Simulation summary

crystal & symmetry & system & functional & remark & ²⁹Si isotropic hf coupling (Axx + Ayy + Azz)/3 [MHz] & b(²⁹Si) (A∥ = a + 2b) [MHz] \\
\hline
diamond cubic Si & Fd-3m & Pt on Si's site next to interstitial C, charge -1, spin 1/2, about Cs symmetry, nucleus: Si with 1 C at 1.81 Å and 3 Si at 2.34 to 2.42 Å, 1.81 Å from the atom with the most spin & PBEsol on HSE06 geometries & another electronic state than HSE06's; the isotropic part lacks core polarization & 0.26 & 0.42 \\
4H-SiC & - & Oᵢ-Al_Si, 4H polytype, charge 0, spin 1/2, on the quasi-cubic site of Si, about Cs symmetry, nucleus: Si with 4 C at 1.87 to 1.89 Å, 4.48 Å from the atom with the most spin, mean of 2 alike & DD-PBE0 on HSE06 geometries & the isotropic part lacks core polarization & -10.7 & -1.48 \\
beta-Si₃N₄ & P6₃/m, No. 176 & Hᵢ-Mg_Si, charge 0, spin 1/2, about Cs symmetry, nucleus: Si with 4 N at 1.72 to 1.74 Å, 1.74 Å from the atom with the most spin & DD-PBE0 on HSE06 geometries & the isotropic part lacks core polarization & 27.4 & -0.22 \\
alpha-quartz SiO2 & P3221 & Ga on Si's site, charge 0, spin 1/2, about C1 symmetry, nucleus: Si with 4 O at 1.59 to 1.69 Å, 1.69 Å from the atom with the most spin & HSE06 & HSE06, which gave the structure, may spread the hole too far; the isotropic part lacks core polarization & 33.3 & -0.87 \\
zinc-blende Si₀.₅Ge₀.₅ & - & Hᵢ-V_Si, an ordered alloy, charge 0, spin 1/2, about Cs symmetry, nucleus: Si with 4 Ge at 2.40 to 2.41 Å, 2.4 Å from the atom with the most spin, mean of 2 alike & DD-PBE0 on HSE06 geometries & the isotropic part lacks core polarization & -7.49 & -3.89 \\
Si2N2O & Cmc21 & Al on Si's site next to interstitial H, charge -1, spin 1/2, about C1 symmetry, nucleus: Si with 1 O at 1.64 Å and 3 N at 1.68 to 1.74 Å, 3.1 Å from the atom with the most spin & PBEsol on HSE06 geometries & this charge is never the stable one; the isotropic part lacks core polarization & 1.30 & -0.58 \\